Ti2CaBaO6 [Fm-3m, cubic], biaxially strained by -0.75% in the (111) plane | r2SCAN+SOC | mean atomic volume 12.0 Å^3/atom
Ti2SrSnO6 [Amm2, orthorhombic] | SevenNet-l3i5 (machine-learned potential) | mean atomic volume 12.8 Å^3/atom
CuVBr2F [P2/m, monoclinic], P = 5 GPa | PET-OMat-S (machine-learned potential) | mean atomic volume 19.4 Å^3/atom
W3Ta2Ge5Si5 [Cm, monoclinic] | PBEsol | mean atomic volume 14.5 Å^3/atom